Calculated properties

- KMg3ZnPAs2 (space group Pmm2): SCAN0 calculated bandgap energy 2.60 eV